Relaxed structures from a DFT study of these cases:
- SiH3Cl adsorbed on Si0.5Ge0.5(100)-(2×1), with one H on each dimer atom
- the reaction Ge-H* + SiH3Cl → Ge-Cl* + SiH4 on Si0.5Ge0.5(100)-(2×1), with one H on each dimer atom
- the reaction Si-H* + SiH3Cl → Si-Cl* + SiH4 on Si0.5Ge0.5(100)-(2×1), with one H on each dimer atom
- the reaction Ge-H* + SiH3Cl → Ge-SiH3* + HCl on Si0.5Ge0.5(100)-(2×1), with one H on each dimer atom
- the reaction Si-H* + SiH3Cl → Si-SiH3* + HCl on Si0.5Ge0.5(100)-(2×1), with one H on each dimer atom

They can include metastable forms and reference structures, such as a clean host or a free molecule. Learned potentials proposed many of the starting structures, and made any amorphous part.

A slab (ClGe28H27Si29), relaxed in r2SCAN+rVV10 with the first 32 atoms held:
85
Lattice="11.0667 0 0 0 11.0667 0 0 0 27.5" pbc="T T F"
H 3.598 0.842 6.015
H 9.121 0.841 6.006
H 4.704 1.916 6.021
H 10.257 1.954 6.036
H 0.807 3.582 6.037
H 6.372 3.599 6.017
H 1.93 4.685 6.029
H 7.483 4.721 6.046
H 9.133 6.326 6.044
H 3.584 6.371 6
H 4.724 7.488 6.036
H 10.237 7.505 6.044
H 0.831 9.102 6.049
H 6.342 9.119 6.042
H 1.928 10.234 6.017
H 7.467 10.225 6.018
Ge 2.767 0 6.959
Ge 8.3 0 6.959
Si 0 2.767 6.959
Ge 5.533 2.767 6.959
Ge 2.767 5.533 6.959
Si 8.3 5.533 6.959
Si 0 8.3 6.959
Si 5.533 8.3 6.959
Si 1.383 1.383 8.343
Ge 6.917 1.383 8.343
Si 4.15 4.15 8.343
Ge 9.683 4.15 8.343
Si 1.383 6.917 8.343
Si 6.917 6.917 8.343
Ge 4.15 9.683 8.343
Ge 9.683 9.683 8.343
Si 2.724 2.806 9.674
Si 0.05 5.512 9.702
Ge 5.534 5.533 9.721
Ge 2.753 8.278 9.742
Si 8.258 8.304 9.688
Si 5.551 11.047 9.714
Ge 11.063 0.046 9.76
Ge 8.333 2.74 9.787
Ge 4.119 1.384 10.984
Ge 9.664 6.899 10.984
Si 1.366 4.126 11.134
Si 6.933 4.162 11.06
Si 1.394 9.702 11.055
Si 9.714 1.397 11.232
Ge 4.163 6.919 11.221
Ge 6.909 9.67 11.17
Ge 5.536 2.773 12.365
Si 8.28 5.544 12.355
Ge 11.051 8.324 12.361
Si 2.769 11.056 12.352
Si 0.035 2.764 12.582
Ge 2.728 5.489 12.611
Si 5.54 8.308 12.636
Ge 8.341 11.062 12.643
Si 1.463 1.288 13.82
Si 6.989 6.841 13.839
Si 4.086 9.777 13.83
Ge 6.826 1.44 13.941
Ge 4.223 4.074 13.943
Ge 9.63 4.239 13.852
Ge 1.285 6.982 13.921
Si 9.781 9.605 13.915
Si 4.993 0.452 15.115
Ge 3.261 2.176 15.148
Si 6.056 5.086 15.107
Si 10.525 6.049 15.134
Ge 8.798 7.779 15.121
Ge 2.278 8.865 15.114
Si 0.527 10.578 15.056
Ge 7.766 3.338 15.156
H 8.523 0.187 16.352
H 5.339 0.024 16.5
H 5.714 5.498 16.5
H 10.866 5.652 16.531
H 8.365 8.144 16.549
H 0.211 10.982 16.461
H 2.829 2.52 16.582
H 8.168 3.026 16.607
H 2.67 8.532 16.562
Si 8.914 0.354 17.772
H 9.881 1.459 17.924
H 9.465 10.158 18.305
Cl 7.223 0.827 18.844

A slab (ClGe28H27Si29), relaxed in r2SCAN+rVV10 with the first 32 atoms held:
85
Lattice="11.0667 0 0 0 11.0667 0 0 0 27.5" pbc="T T F"
H 3.598 0.842 6.015
H 9.121 0.841 6.006
H 4.704 1.916 6.021
H 10.257 1.954 6.036
H 0.807 3.582 6.037
H 6.372 3.599 6.017
H 1.93 4.685 6.029
H 7.483 4.721 6.046
H 9.133 6.326 6.044
H 3.584 6.371 6
H 4.724 7.488 6.036
H 10.237 7.505 6.044
H 0.831 9.102 6.049
H 6.342 9.119 6.042
H 1.928 10.234 6.017
H 7.467 10.225 6.018
Ge 2.767 0 6.959
Ge 8.3 0 6.959
Si 0 2.767 6.959
Ge 5.533 2.767 6.959
Ge 2.767 5.533 6.959
Si 8.3 5.533 6.959
Si 0 8.3 6.959
Si 5.533 8.3 6.959
Si 1.383 1.383 8.343
Ge 6.917 1.383 8.343
Si 4.15 4.15 8.343
Ge 9.683 4.15 8.343
Si 1.383 6.917 8.343
Si 6.917 6.917 8.343
Ge 4.15 9.683 8.343
Ge 9.683 9.683 8.343
Si 2.724 2.807 9.674
Si 0.049 5.513 9.703
Ge 5.533 5.534 9.721
Ge 2.752 8.278 9.742
Si 8.259 8.303 9.689
Si 5.551 11.047 9.714
Ge 11.064 0.045 9.761
Ge 8.333 2.739 9.787
Ge 4.118 1.383 10.982
Ge 9.665 6.901 10.987
Si 1.365 4.127 11.134
Si 6.933 4.162 11.058
Si 1.394 9.701 11.057
Si 9.715 1.398 11.232
Ge 4.162 6.92 11.221
Ge 6.909 9.669 11.17
Ge 5.533 2.775 12.361
Si 8.28 5.543 12.355
Ge 11.05 8.327 12.366
Si 2.771 11.056 12.354
Si 0.037 2.763 12.582
Ge 2.726 5.491 12.611
Si 5.54 8.308 12.637
Ge 8.344 11.058 12.643
Si 1.461 1.285 13.821
Si 6.992 6.842 13.838
Si 4.085 9.775 13.835
Ge 6.824 1.438 13.931
Ge 4.221 4.076 13.942
Ge 9.635 4.241 13.853
Ge 1.284 6.984 13.925
Si 9.782 9.607 13.924
Si 4.992 0.457 15.112
Ge 3.258 2.178 15.146
Ge 7.762 3.337 15.143
Si 6.054 5.088 15.105
Si 10.522 6.054 15.139
Ge 8.793 7.781 15.127
Ge 2.276 8.867 15.119
Si 0.527 10.581 15.068
H 8.479 0.223 16.398
H 5.345 0.04 16.502
H 5.715 5.494 16.5
H 10.864 5.652 16.535
H 0.219 10.989 16.469
H 2.83 2.521 16.581
H 8.156 3.017 16.6
H 8.353 8.143 16.551
H 2.673 8.529 16.564
Si 8.728 0.596 17.811
H 9.809 1.598 17.907
H 7.486 1.096 18.436
Cl 9.326 9.973 18.821

A slab (ClGe28H27Si29), relaxed in r2SCAN+rVV10 with the first 32 atoms held:
85
Lattice="11.0667 0 0 0 11.0667 0 0 0 27.5" pbc="T T F"
H 3.598 0.842 6.015
H 9.121 0.841 6.006
H 4.704 1.916 6.021
H 10.257 1.954 6.036
H 0.807 3.582 6.037
H 6.372 3.599 6.017
H 1.93 4.685 6.029
H 7.483 4.721 6.046
H 9.133 6.326 6.044
H 3.584 6.371 6
H 4.724 7.488 6.036
H 10.237 7.505 6.044
H 0.831 9.102 6.049
H 6.342 9.119 6.042
H 1.928 10.234 6.017
H 7.467 10.225 6.018
Ge 2.767 0 6.959
Ge 8.3 0 6.959
Si 0 2.767 6.959
Ge 5.533 2.767 6.959
Ge 2.767 5.533 6.959
Si 8.3 5.533 6.959
Si 0 8.3 6.959
Si 5.533 8.3 6.959
Si 1.383 1.383 8.343
Ge 6.917 1.383 8.343
Si 4.15 4.15 8.343
Ge 9.683 4.15 8.343
Si 1.383 6.917 8.343
Si 6.917 6.917 8.343
Ge 4.15 9.683 8.343
Ge 9.683 9.683 8.343
Si 2.725 2.807 9.675
Si 0.051 5.512 9.703
Ge 5.533 5.533 9.721
Ge 2.754 8.277 9.741
Si 8.258 8.303 9.688
Si 5.55 11.047 9.715
Ge 11.064 0.046 9.759
Ge 8.332 2.741 9.786
Ge 4.119 1.384 10.986
Ge 9.666 6.9 10.985
Si 1.368 4.128 11.137
Si 6.933 4.163 11.059
Si 1.396 9.702 11.053
Si 9.716 1.4 11.229
Ge 4.161 6.916 11.221
Ge 6.906 9.667 11.169
Ge 5.535 2.776 12.366
Si 8.28 5.543 12.354
Ge 11.052 8.327 12.359
Si 2.769 11.055 12.353
Si 0.037 2.764 12.582
Ge 2.729 5.489 12.62
Si 5.536 8.304 12.636
Ge 8.341 11.062 12.634
Si 1.46 1.284 13.821
Si 6.986 6.836 13.837
Si 4.082 9.772 13.833
Ge 6.831 1.44 13.932
Ge 9.628 4.235 13.852
Ge 1.286 6.99 13.924
Si 9.782 9.612 13.908
Ge 4.227 4.074 13.955
Si 5.001 0.448 15.106
Ge 3.267 2.164 15.141
Si 6.065 5.082 15.116
Si 10.511 6.064 15.118
Ge 8.788 7.792 15.112
Ge 2.266 8.877 15.123
Si 0.51 10.591 15.072
Ge 7.773 3.327 15.165
H 2.538 5.335 16.365
H 5.35 0.034 16.497
H 5.727 5.51 16.504
H 10.831 5.678 16.526
H 8.369 8.155 16.544
H 0.166 11.004 16.465
H 2.843 2.476 16.584
H 8.186 2.984 16.605
H 2.67 8.535 16.566
Si 2.172 5.141 17.788
H 1.167 4.068 17.93
H 1.678 6.408 18.367
Cl 3.866 4.577 18.81

A slab (ClGe28H27Si29), relaxed in r2SCAN+rVV10 with the first 32 atoms held:
85
Lattice="11.0667 0 0 0 11.0667 0 0 0 27.5" pbc="T T F"
H 3.598 0.842 6.015
H 9.121 0.841 6.006
H 4.704 1.916 6.021
H 10.257 1.954 6.036
H 0.807 3.582 6.037
H 6.372 3.599 6.017
H 1.93 4.685 6.029
H 7.483 4.721 6.046
H 9.133 6.326 6.044
H 3.584 6.371 6
H 4.724 7.488 6.036
H 10.237 7.505 6.044
H 0.831 9.102 6.049
H 6.342 9.119 6.042
H 1.928 10.234 6.017
H 7.467 10.225 6.018
Ge 2.767 0 6.959
Ge 8.3 0 6.959
Si 0 2.767 6.959
Ge 5.533 2.767 6.959
Ge 2.767 5.533 6.959
Si 8.3 5.533 6.959
Si 0 8.3 6.959
Si 5.533 8.3 6.959
Si 1.383 1.383 8.343
Ge 6.917 1.383 8.343
Si 4.15 4.15 8.343
Ge 9.683 4.15 8.343
Si 1.383 6.917 8.343
Si 6.917 6.917 8.343
Ge 4.15 9.683 8.343
Ge 9.683 9.683 8.343
Si 2.724 2.807 9.674
Si 0.05 5.513 9.703
Ge 5.533 5.535 9.72
Ge 2.753 8.278 9.742
Si 8.258 8.303 9.689
Si 5.55 11.046 9.715
Ge 11.063 0.045 9.76
Ge 8.332 2.739 9.786
Ge 4.118 1.384 10.984
Ge 9.665 6.901 10.988
Si 1.367 4.128 11.134
Si 6.934 4.163 11.057
Si 1.394 9.701 11.056
Si 9.712 1.395 11.23
Ge 4.164 6.921 11.22
Ge 6.906 9.667 11.172
Ge 5.535 2.777 12.362
Si 8.28 5.542 12.356
Ge 11.051 8.327 12.366
Si 2.768 11.056 12.354
Si 0.035 2.762 12.575
Ge 2.73 5.495 12.611
Si 5.539 8.306 12.644
Ge 8.34 11.055 12.643
Si 1.454 1.285 13.815
Ge 9.633 4.234 13.846
Si 6.992 6.836 13.845
Si 4.078 9.773 13.839
Ge 6.828 1.441 13.933
Ge 4.226 4.081 13.942
Ge 1.289 6.988 13.924
Si 9.782 9.606 13.923
Si 4.979 0.471 15.096
Ge 3.246 2.189 15.137
Si 6.064 5.077 15.114
Si 10.534 6.04 15.129
Ge 8.81 7.765 15.119
Ge 2.263 8.878 15.128
Si 0.511 10.595 15.076
Ge 7.777 3.327 15.16
H 8.087 10.91 16.384
H 5.306 0.067 16.498
H 5.719 5.489 16.506
H 10.871 5.642 16.527
H 0.174 11.02 16.465
H 2.825 2.524 16.576
H 8.192 2.987 16.601
H 8.393 8.099 16.558
H 2.666 8.535 16.571
Si 7.709 10.719 17.804
H 6.74 9.614 17.946
H 7.163 0.907 18.363
Cl 9.409 10.225 18.852

A slab (ClGe28H27Si29), relaxed in r2SCAN+rVV10 with the first 32 atoms held:
85
Lattice="11.0667 0 0 0 11.0667 0 0 0 27.5" pbc="T T F"
H 3.598 0.842 6.015
H 9.121 0.841 6.006
H 4.704 1.916 6.021
H 10.257 1.954 6.036
H 0.807 3.582 6.037
H 6.372 3.599 6.017
H 1.93 4.685 6.029
H 7.483 4.721 6.046
H 9.133 6.326 6.044
H 3.584 6.371 6
H 4.724 7.488 6.036
H 10.237 7.505 6.044
H 0.831 9.102 6.049
H 6.342 9.119 6.042
H 1.928 10.234 6.017
H 7.467 10.225 6.018
Ge 2.767 0 6.959
Ge 8.3 0 6.959
Si 0 2.767 6.959
Ge 5.533 2.767 6.959
Ge 2.767 5.533 6.959
Si 8.3 5.533 6.959
Si 0 8.3 6.959
Si 5.533 8.3 6.959
Si 1.383 1.383 8.343
Ge 6.917 1.383 8.343
Si 4.15 4.15 8.343
Ge 9.683 4.15 8.343
Si 1.383 6.917 8.343
Si 6.917 6.917 8.343
Ge 4.15 9.683 8.343
Ge 9.683 9.683 8.343
Si 2.724 2.806 9.673
Si 0.05 5.513 9.703
Ge 5.533 5.534 9.721
Ge 2.753 8.278 9.742
Si 8.258 8.304 9.688
Si 5.551 11.047 9.714
Ge 11.064 0.045 9.761
Ge 8.333 2.739 9.787
Ge 4.117 1.383 10.982
Ge 9.666 6.901 10.986
Si 1.366 4.126 11.134
Si 6.933 4.162 11.058
Si 1.394 9.701 11.057
Si 9.715 1.397 11.231
Ge 4.162 6.92 11.221
Ge 6.909 9.669 11.17
Ge 5.533 2.775 12.36
Si 8.28 5.543 12.354
Ge 11.05 8.327 12.365
Si 2.77 11.056 12.354
Si 0.037 2.762 12.582
Ge 2.726 5.491 12.611
Si 5.54 8.308 12.636
Ge 8.344 11.059 12.643
Si 1.461 1.285 13.821
Si 6.992 6.842 13.837
Si 4.085 9.775 13.833
Ge 6.824 1.438 13.93
Ge 4.221 4.075 13.941
Ge 9.635 4.241 13.851
Ge 1.284 6.984 13.924
Si 9.782 9.607 13.924
Si 4.992 0.456 15.111
Ge 3.258 2.178 15.145
Ge 7.763 3.337 15.142
Si 6.055 5.088 15.103
Si 10.522 6.053 15.138
Ge 8.793 7.781 15.126
Ge 2.276 8.867 15.118
Si 0.526 10.581 15.069
H 8.495 0.219 16.384
H 5.345 0.038 16.5
H 5.717 5.493 16.499
H 10.864 5.651 16.533
H 8.353 8.141 16.549
H 0.218 10.989 16.471
H 2.83 2.521 16.581
H 8.159 3.016 16.597
H 2.673 8.529 16.563
Si 8.703 0.592 17.803
H 9.779 1.596 17.93
H 7.443 1.089 18.393
Cl 9.278 9.971 18.832

A slab (ClGe28H27Si29), relaxed in r2SCAN+rVV10 with the first 32 atoms held:
85
Lattice="11.0667 0 0 0 11.0667 0 0 0 27.5" pbc="T T F"
H 3.598 0.842 6.015
H 9.121 0.841 6.006
H 4.704 1.916 6.021
H 10.257 1.954 6.036
H 0.807 3.582 6.037
H 6.372 3.599 6.017
H 1.93 4.685 6.029
H 7.483 4.721 6.046
H 9.133 6.326 6.044
H 3.584 6.371 6
H 4.724 7.488 6.036
H 10.237 7.505 6.044
H 0.831 9.102 6.049
H 6.342 9.119 6.042
H 1.928 10.234 6.017
H 7.467 10.225 6.018
Ge 2.767 0 6.959
Ge 8.3 0 6.959
Si 0 2.767 6.959
Ge 5.533 2.767 6.959
Ge 2.767 5.533 6.959
Si 8.3 5.533 6.959
Si 0 8.3 6.959
Si 5.533 8.3 6.959
Si 1.383 1.383 8.343
Ge 6.917 1.383 8.343
Si 4.15 4.15 8.343
Ge 9.683 4.15 8.343
Si 1.383 6.917 8.343
Si 6.917 6.917 8.343
Ge 4.15 9.683 8.343
Ge 9.683 9.683 8.343
Si 2.725 2.807 9.674
Si 0.051 5.513 9.703
Ge 5.533 5.534 9.721
Ge 2.754 8.278 9.742
Si 8.258 8.303 9.688
Si 5.55 11.046 9.714
Ge 11.064 0.045 9.76
Ge 8.333 2.74 9.787
Ge 4.117 1.383 10.982
Ge 9.666 6.9 10.985
Si 1.37 4.13 11.135
Si 6.933 4.163 11.058
Si 1.395 9.701 11.057
Si 9.715 1.397 11.229
Ge 4.162 6.92 11.223
Ge 6.905 9.665 11.169
Ge 5.536 2.772 12.361
Si 8.28 5.544 12.354
Ge 11.053 8.323 12.364
Si 2.768 11.058 12.354
Si 0.038 2.766 12.575
Ge 2.729 5.495 12.62
Si 5.536 8.306 12.643
Ge 8.339 11.055 12.634
Si 1.458 1.29 13.818
Ge 9.636 4.24 13.844
Si 6.994 6.84 13.844
Si 4.079 9.778 13.839
Ge 6.827 1.433 13.929
Ge 4.227 4.072 13.944
Ge 1.285 6.988 13.935
Si 9.778 9.606 13.911
Si 4.993 0.457 15.112
Ge 3.257 2.178 15.145
Si 6.079 5.062 15.096
Si 10.524 6.046 15.138
Ge 8.802 7.78 15.125
Ge 2.255 8.89 15.121
Si 0.501 10.601 15.067
Ge 7.789 3.314 15.15
H 2.967 5.729 16.38
H 5.345 0.044 16.502
H 5.757 5.465 16.5
H 10.857 5.633 16.53
H 0.159 11.013 16.46
H 2.825 2.522 16.579
H 8.191 2.98 16.596
H 8.372 8.152 16.552
H 2.646 8.578 16.574
Si 3.364 5.918 17.795
H 4.343 7.017 17.923
H 3.906 4.66 18.349
Cl 1.682 6.427 18.865

A slab (Ge28H26Si29), relaxed in r2SCAN+rVV10 with the first 32 atoms held:
83
Lattice="11.0667 0 0 0 11.0667 0 0 0 27.5" pbc="T T F"
H 3.598 0.842 6.015
H 9.121 0.841 6.006
H 4.704 1.916 6.021
H 10.257 1.954 6.036
H 0.807 3.582 6.037
H 6.372 3.599 6.017
H 1.93 4.685 6.029
H 7.483 4.721 6.046
H 9.133 6.326 6.044
H 3.584 6.371 6
H 4.724 7.488 6.036
H 10.237 7.505 6.044
H 0.831 9.102 6.049
H 6.342 9.119 6.042
H 1.928 10.234 6.017
H 7.467 10.225 6.018
Ge 2.767 0 6.959
Ge 8.3 0 6.959
Si 0 2.767 6.959
Ge 5.533 2.767 6.959
Ge 2.767 5.533 6.959
Si 8.3 5.533 6.959
Si 0 8.3 6.959
Si 5.533 8.3 6.959
Si 1.383 1.383 8.343
Ge 6.917 1.383 8.343
Si 4.15 4.15 8.343
Ge 9.683 4.15 8.343
Si 1.383 6.917 8.343
Si 6.917 6.917 8.343
Ge 4.15 9.683 8.343
Ge 9.683 9.683 8.343
Si 2.724 2.807 9.674
Si 0.05 5.513 9.703
Ge 5.534 5.534 9.72
Ge 2.754 8.278 9.742
Si 8.258 8.304 9.688
Si 5.549 11.046 9.715
Ge 11.065 0.045 9.76
Ge 8.333 2.74 9.787
Ge 4.116 1.383 10.983
Ge 9.664 6.901 10.985
Si 1.366 4.127 11.136
Si 6.934 4.164 11.059
Si 1.396 9.702 11.056
Si 9.716 1.398 11.23
Ge 4.163 6.919 11.222
Ge 6.907 9.666 11.17
Ge 5.534 2.775 12.36
Si 8.279 5.546 12.355
Ge 11.052 8.325 12.361
Si 2.769 11.057 12.357
Si 0.037 2.763 12.583
Ge 2.73 5.491 12.613
Si 5.538 8.305 12.642
Ge 8.341 11.059 12.636
Si 1.46 1.286 13.826
Ge 9.627 4.239 13.848
Si 6.991 6.838 13.845
Si 4.083 9.776 13.837
Ge 6.829 1.443 13.926
Ge 4.226 4.074 13.944
Ge 1.285 6.985 13.923
Si 9.782 9.608 13.913
Si 4.998 0.458 15.109
Ge 3.26 2.177 15.146
Si 6.069 5.069 15.108
Si 10.524 6.049 15.133
Ge 8.799 7.783 15.123
Ge 2.267 8.872 15.12
Si 0.514 10.586 15.073
Ge 7.784 3.317 15.179
H 5.351 0.044 16.499
H 5.72 5.482 16.5
H 10.868 5.65 16.529
H 0.18 10.986 16.471
H 2.836 2.522 16.582
H 8.373 8.16 16.55
H 2.665 8.53 16.565
H 9.632 1.916 17.377
Si 8.422 2.776 17.401
H 7.321 2.047 18.081
H 8.725 4.013 18.165

A slab (Ge28H26Si29), relaxed in r2SCAN+rVV10 with the first 32 atoms held:
83
Lattice="11.0667 0 0 0 11.0667 0 0 0 27.5" pbc="T T F"
H 3.598 0.842 6.015
H 9.121 0.841 6.006
H 4.704 1.916 6.021
H 10.257 1.954 6.036
H 0.807 3.582 6.037
H 6.372 3.599 6.017
H 1.93 4.685 6.029
H 7.483 4.721 6.046
H 9.133 6.326 6.044
H 3.584 6.371 6
H 4.724 7.488 6.036
H 10.237 7.505 6.044
H 0.831 9.102 6.049
H 6.342 9.119 6.042
H 1.928 10.234 6.017
H 7.467 10.225 6.018
Ge 2.767 0 6.959
Ge 8.3 0 6.959
Si 0 2.767 6.959
Ge 5.533 2.767 6.959
Ge 2.767 5.533 6.959
Si 8.3 5.533 6.959
Si 0 8.3 6.959
Si 5.533 8.3 6.959
Si 1.383 1.383 8.343
Ge 6.917 1.383 8.343
Si 4.15 4.15 8.343
Ge 9.683 4.15 8.343
Si 1.383 6.917 8.343
Si 6.917 6.917 8.343
Ge 4.15 9.683 8.343
Ge 9.683 9.683 8.343
Si 2.723 2.806 9.674
Si 0.05 5.512 9.703
Ge 5.534 5.534 9.72
Ge 2.754 8.278 9.742
Si 8.258 8.304 9.688
Si 5.55 11.046 9.715
Ge 11.065 0.045 9.76
Ge 8.333 2.74 9.787
Ge 4.116 1.383 10.983
Ge 9.665 6.901 10.985
Si 1.366 4.126 11.135
Si 6.934 4.163 11.059
Si 1.396 9.702 11.056
Si 9.716 1.397 11.23
Ge 4.164 6.919 11.221
Ge 6.907 9.667 11.17
Ge 5.533 2.775 12.359
Si 8.279 5.545 12.355
Ge 11.052 8.325 12.361
Si 2.769 11.056 12.356
Si 0.036 2.762 12.582
Ge 2.73 5.491 12.612
Si 5.539 8.305 12.642
Ge 8.342 11.058 12.638
Si 1.46 1.285 13.825
Ge 9.628 4.237 13.848
Si 6.992 6.838 13.845
Si 4.084 9.776 13.836
Ge 6.829 1.443 13.926
Ge 4.226 4.074 13.944
Ge 1.287 6.985 13.921
Si 9.783 9.607 13.914
Si 4.998 0.458 15.109
Ge 3.26 2.177 15.145
Si 6.068 5.071 15.106
Si 10.527 6.048 15.13
Ge 8.802 7.78 15.122
Ge 2.269 8.872 15.119
Si 0.515 10.586 15.072
Ge 7.781 3.319 15.178
H 5.35 0.042 16.499
H 5.722 5.483 16.499
H 10.874 5.652 16.527
H 0.178 10.99 16.469
H 2.835 2.521 16.582
H 8.377 8.149 16.552
H 2.667 8.529 16.564
H 9.489 1.771 17.389
Si 8.398 2.78 17.403
H 7.23 2.22 18.13
H 8.872 3.993 18.115

A slab (Ge28H26Si29), relaxed in r2SCAN+rVV10 with the first 32 atoms held:
83
Lattice="11.0667 0 0 0 11.0667 0 0 0 27.5" pbc="T T F"
H 3.598 0.842 6.015
H 9.121 0.841 6.005
H 4.704 1.916 6.021
H 10.257 1.954 6.036
H 0.807 3.582 6.037
H 6.372 3.599 6.017
H 1.93 4.685 6.029
H 7.483 4.721 6.046
H 9.133 6.326 6.044
H 3.584 6.371 6
H 4.724 7.489 6.036
H 10.237 7.505 6.044
H 0.831 9.102 6.049
H 6.342 9.119 6.042
H 1.928 10.234 6.017
H 7.467 10.225 6.018
Ge 2.767 0 6.959
Ge 8.3 0 6.959
Si 0 2.767 6.959
Ge 5.533 2.767 6.959
Ge 2.767 5.533 6.959
Si 8.3 5.533 6.959
Si 0 8.3 6.959
Si 5.533 8.3 6.959
Si 1.383 1.383 8.343
Ge 6.917 1.383 8.343
Si 4.15 4.15 8.343
Ge 9.683 4.15 8.343
Si 1.383 6.917 8.343
Si 6.917 6.917 8.343
Ge 4.15 9.683 8.343
Ge 9.683 9.683 8.343
Si 2.725 2.807 9.675
Si 0.051 5.512 9.702
Ge 5.533 5.534 9.721
Ge 2.754 8.279 9.741
Si 8.258 8.303 9.688
Si 5.55 11.045 9.713
Ge 11.064 0.046 9.761
Ge 8.332 2.742 9.786
Ge 4.117 1.38 10.982
Ge 9.666 6.9 10.985
Si 1.368 4.128 11.135
Si 6.934 4.164 11.06
Si 1.396 9.702 11.056
Si 9.715 1.4 11.229
Ge 4.162 6.921 11.222
Ge 6.905 9.665 11.17
Ge 5.536 2.77 12.358
Si 8.28 5.545 12.357
Ge 11.053 8.324 12.361
Si 2.768 11.056 12.357
Si 0.037 2.766 12.58
Ge 2.728 5.495 12.615
Si 5.536 8.306 12.645
Ge 8.34 11.059 12.634
Si 1.459 1.29 13.821
Si 6.99 6.836 13.845
Si 4.08 9.777 13.842
Ge 6.825 1.436 13.93
Ge 4.229 4.074 13.935
Ge 9.633 4.242 13.851
Ge 1.286 6.989 13.93
Si 9.781 9.609 13.908
Si 4.992 0.461 15.113
Ge 3.258 2.184 15.144
Si 6.06 5.078 15.121
Si 10.523 6.054 15.136
Ge 8.798 7.787 15.12
Ge 2.26 8.881 15.126
Si 0.506 10.596 15.068
Ge 7.775 3.325 15.152
H 5.346 0.049 16.504
H 10.859 5.656 16.534
H 8.378 8.166 16.548
H 0.16 11.007 16.461
H 2.828 2.527 16.578
H 8.179 2.985 16.598
H 2.649 8.549 16.575
Si 5.492 5.661 17.308
H 4.409 6.679 17.304
H 5.009 4.456 18.032
H 6.667 6.212 18.032

A slab (Ge28H26Si29), relaxed in r2SCAN+rVV10 with the first 32 atoms held:
83
Lattice="11.0667 0 0 0 11.0667 0 0 0 27.5" pbc="T T F"
H 3.598 0.842 6.015
H 9.121 0.841 6.005
H 4.704 1.916 6.021
H 10.257 1.954 6.036
H 0.807 3.582 6.037
H 6.372 3.599 6.016
H 1.93 4.685 6.029
H 7.483 4.721 6.046
H 9.133 6.326 6.044
H 3.584 6.371 6
H 4.724 7.488 6.036
H 10.237 7.505 6.044
H 0.831 9.102 6.049
H 6.342 9.119 6.042
H 1.928 10.234 6.016
H 7.467 10.225 6.018
Ge 2.767 0 6.959
Ge 8.3 0 6.959
Si 0 2.767 6.959
Ge 5.533 2.767 6.959
Ge 2.767 5.533 6.959
Si 8.3 5.533 6.959
Si 0 8.3 6.959
Si 5.533 8.3 6.959
Si 1.383 1.383 8.343
Ge 6.917 1.383 8.343
Si 4.15 4.15 8.343
Ge 9.683 4.15 8.343
Si 1.383 6.917 8.343
Si 6.917 6.917 8.343
Ge 4.15 9.683 8.343
Ge 9.683 9.683 8.343
Si 2.724 2.806 9.675
Si 0.051 5.512 9.702
Ge 5.533 5.534 9.721
Ge 2.753 8.279 9.742
Si 8.258 8.303 9.689
Si 5.55 11.045 9.714
Ge 11.064 0.046 9.761
Ge 8.332 2.741 9.786
Ge 4.117 1.381 10.982
Ge 9.667 6.9 10.984
Si 1.367 4.128 11.135
Si 6.933 4.164 11.059
Si 1.396 9.702 11.056
Si 9.714 1.399 11.23
Ge 4.162 6.921 11.222
Ge 6.905 9.665 11.171
Ge 5.535 2.771 12.359
Si 8.281 5.545 12.355
Ge 11.053 8.325 12.361
Si 2.768 11.056 12.356
Si 0.036 2.766 12.58
Ge 2.728 5.495 12.615
Si 5.536 8.306 12.645
Ge 8.339 11.059 12.634
Si 1.459 1.29 13.82
Si 6.99 6.835 13.842
Si 4.079 9.776 13.842
Ge 6.825 1.436 13.931
Ge 4.229 4.075 13.937
Ge 9.633 4.242 13.851
Ge 1.285 6.989 13.929
Si 9.78 9.609 13.908
Si 4.991 0.459 15.113
Ge 3.258 2.183 15.144
Si 6.061 5.079 15.12
Si 10.522 6.054 15.136
Ge 8.797 7.786 15.118
Ge 2.259 8.882 15.125
Si 0.505 10.596 15.067
Ge 7.774 3.325 15.152
H 5.345 0.047 16.503
H 10.862 5.656 16.533
H 8.374 8.164 16.546
H 0.159 11.008 16.46
H 2.827 2.525 16.579
H 8.179 2.986 16.598
H 2.648 8.55 16.574
Si 5.515 5.7 17.302
H 4.534 6.818 17.284
H 4.912 4.547 18.021
H 6.727 6.142 18.039
